First-principles data

Y₂GeTe₄(100) surface (C2/m) | r²SCAN+rVV10 | surface formation energy 0.23 J m-2
La₂Ga₂Se(011̄8) surface (R3̄m) | r²SCAN+D4 | surface formation energy 1.09 J m-2
rock-salt ZrN(100) surface | r²SCAN | surface formation energy 1.59 J m-2
AgMg₂InTe₄(101) surface (I4̄2m) | r²SCAN+rVV10 | surface formation energy 0.50 J m-2
CsGeB₃O₇(100) surface (Pna2₁) | r²SCAN | surface formation energy 0.50 J m-2
ZnBeS₂(011̄8) surface (R3m) | r²SCAN+rVV10 | surface formation energy 0.71 J m-2
AgAlS₂(101̄1) surface (P3m1) | r²SCAN+rVV10 (remark: may be polar) | surface formation energy 0.65 J m-2
CaZn₂O₃(011) surface (Immm) | r²SCAN | surface formation energy 0.99 J m-2
rankinite (Ca₃Si₂O₇), (112̄) facet | r²SCAN | surface formation energy 1.00 J m-2
B20 MnGe(210) surface | r²SCAN | surface formation energy 1.00 J m-2
Li₂Ni₁₂Si₇(123̄1) surface (P6̄), nonmagnetic calculation | r²SCAN | surface formation energy 1.67 J m-2
CuBeGaSe3 (Cm), (20-1) surface | r²SCAN | surface formation energy 0.56 J m-2
KMg₅Ga₃(021) surface (Cmcm) | r²SCAN (remark: perhaps lowered by a distortion) | surface formation energy 0.55 J m-2
SnGe3 (P-4m2), (210) surface | r²SCAN | surface formation energy 0.97 J m-2
CaLaGa₃S₇(021) surface (Cmm2) | r²SCAN+rVV10 (remark: perhaps lowered by a distortion) | surface formation energy 0.73 J m-2
K₂CuBr₃(111) surface (Pnma) | r²SCAN | surface formation energy 0.21 J m-2
La₅Ni₂Cu₅(301̄) surface (C2/m), nonmagnetic calculation | r²SCAN | surface formation energy 0.91 J m-2
KSrBAs₂O₈(110) surface (Cc) | r²SCAN (remark: may be polar) | surface formation energy 0.73 J m-2
KSrCu2Te4 (I4mm), (116) surface | r²SCAN+rVV10 | surface formation energy 0.46 J m-2
Ag₂GeO₃(010) surface (P2₁2₁2₁) | r²SCAN | surface formation energy 0.77 J m-2
RbReO4 (I41/a), (114) surface | r²SCAN | surface formation energy 0.21 J m-2
HgZn4Se5 (R3m), (11-23) surface | r²SCAN+rVV10 | surface formation energy 0.53 J m-2
Er₂O₂Te(310) surface (C2/c) | r²SCAN | surface formation energy 0.85 J m-2
Nb₅Al(110) surface (Cmmm) | r²SCAN | surface formation energy 2.34 J m-2